Computed values

InGaZnO4 with an amorphous structure, H atom (neighbours In at 1.71 Å (which has 3 O), In at 2.33 Å (5 O); nearest O at 2.25 and 2.77 Å) at an O vacancy holding one H (charge -1; as H on metal; the missing O was bonded to 3 In and 1 Zn; nearest metals Zn at 1.6 Å, In at 1.9 Å, In at 2.4 Å, In at 2.4 Å and Ga at 3.5 Å) / HSE06 on r²SCAN geometries (remark: such values missed their lab check, which had only other elements; a learned potential made the glass; metals trap two of the electrons, and in HSE06 such forms are almost never as stable as charge +1) / quadrupole coupling C_Q of ²H 0.069 MHz / field-gradient asymmetry η 0.11